First-principles data

Within PBEsol, a (1 1 0)-oriented surface of chalcopyrite Ga₂AsSb (4.2 Å thin film) is found to have an EA of 3.8 eV. Within GAM, a free-standing 2D crystal of Sn₂PtS₆ (tin platinum sulfide) is found to have an EA of 4.8 eV. Within r²SCAN+D3(BJ), a (1 0 0)-oriented surface of tetragonal Ga₂In₂BAs₅ (I-4m2) (7.9 Å thin film) is found to have an EA of 4.4 eV. A (11-20)-oriented surface of rhombohedral In₅N₂PAs₂ (R3m) (5.9 Å thin film) was studied in r²SCAN, where its EA equals 4.5 eV. A (11-20)-oriented surface of rhombohedral Sr₂AuN (strontium gold nitride) (R3m) (3.8 Å thin film) was studied in PBEsol, where its EA equals 2.0 eV. Within r²SCAN+D4, the (001) surface of Ag2SO3 (P21/c) (9.4 Å film) is found to have an EA of 3.3 eV. Within HSE03, a free-standing 2D crystal of Sn₃TeSeS₄ (remark: doubtful) is found to have an EA of 5.0 eV. Within r²SCAN, a film, in (001) orientation, of CsAuTe (cesium gold telluride) (thickness ≈ 14 Å, Na substituted for the outermost Cs) is found to have an EA of 3.3 eV. A (1 1 1)-oriented surface of cubic lithium hexahydridoplatinate(IV) (Fm-3m) (7.6 Å thin film) was studied in optB88-vdW, where its EA equals 2.9 eV. Within r²SCAN, the (010) surface of LaMoO4 (C2/c) (17.2 Å film) is found to have an EA of 3.4 eV. Within PBEsol, a (1 0 0)-oriented surface of tetragonal MnSr₂O₃F (P4/nmm) (3.8 Å thin film) (remark: not the ground state) is found to have an EA of 3.3 eV. A (10-10)-oriented surface of hexagonal CsVI₃ (cesium vanadium iodide) (P6₃/mmc) (13.8 Å thin film) was studied in mBEEF (remark: not the ground state), where its EA equals 2.4 eV. A free-standing 2D crystal of monoclinic ZrS₂Br₂ (C2/m) (thickness of 3 layers) was studied in LDA, where its EA equals 4.7 eV. A free-standing 2D crystal of trigonal Sc₂CF₂ (P-3m1) (thickness of 2 layers) was studied in HSE12s, where its EA equals 3.4 eV. Within HISS, a (1 0 0)-oriented surface of monoclinic In₅P₂As₃ (C2) (4.7 Å thin film) is found to have an EA of 4.2 eV. Within r²SCAN, the (001) surface of KBH4 (P42/nmc) (9.8 Å film) is found to have an EA of 0.5 eV.